First-principles data

- Si, substitutional cadmium, charge +1, spin 3/2, about Td symmetry, nucleus: Si with 4 Si at 2.33 to 2.36 Å, 3.89 Å from the atom with the most spin, mean of 12 alike: HSE06 site spin magnetisation (Voronoi-cell integration) 0.033 electrons, Np↑ − Np↓ in the atom's PAW sphere 0.011 electrons, atomic d spin population ρd (PAW sphere) 0.004 electrons
- 4H-SiC, complex formed by a silicon vacancy and a phosphorus dopant on a silicon site, 4H polytype, charge -2, spin 1/2, on the hexagonal site of Si and the quasi-cubic site of Si, about C1 symmetry, nucleus: Si with 4 C at 1.83 to 1.91 Å, 1.83 Å from the atom with the most spin, the lower in isotropic coupling's size of 2 such: PBEsol on HSE06 geometries site spin magnetisation (Voronoi-cell integration) 0.008 electrons